When NiPt(CN)6 in Fm-3m is calculated with r2SCAN, the net moment is 0.00 μB per atom.